{"compound": "SiH3CH3 adsorbed on Si-terminated C54-TiSi2(111) precovered with 3.9 (Cp) per nm²", "system": "1.82 nm² cell", "method": "r2SCAN+rVV10//rev-vdW-DF2", "remark": "the same calculation in rev-vdW-DF2 missed its lab check on clean surfaces; the layer has a lower arrangement that the search missed; the clean surface's cell may differ in width; it binds differently on the clean surface", "coverage-induced change in adsorption energy from the clean surface (positive if weaker) [eV]": 0.14}